| Formula | System | Theory | Result |
|---|---|---|---|
| gas-phase ligand exchange Ru(MeCp)2 + Al(CH3)3 → Ru(MeCp)(CH3) + Al(MeCp)(CH3)2 | - | ωB97X-D3(BJ) | newly formed Ru–C bond distance in product 1 2.05 angstrom; MBO of the newly formed Ru–C bond in product 1 0.94; Hirshfeld atomic charge of ruthenium in product 1 0.36 e; distance between the newly bonded Al and C atoms in the second product 2.25 angstrom; Mayer bond order (MBO) of the newly formed Al–C bond in the second product 1.84; Hirshfeld charge at the Al center of the second product 0.49 e |
| gas-phase silylation of the 1,5-cyclooctadiene complex Ru(CH2CHCH2)2(cod) with Si2H6 to Ru(CH2CHCH2)(SiH3)(cod) + SiH3CH2CHCH2 | cod: 1,5-cyclooctadiene | ωB97X-D3(BJ) | Ru–C bond distance (reacting bond, first reactant) 2.17 angstrom; Mayer bond order of the reacting Ru-C bond in the first reactant 1.85; Hirshfeld partial charge on the Ru atom of the first reactant 0.40 e; reactive silicon–silicon bond length in the second reactant 2.33 angstrom; Mayer bond order of the reacting Si–Si bond in the second reactant 0.95; q_Hirshfeld(Si) at the reaction site in reactant 2 0.2 e |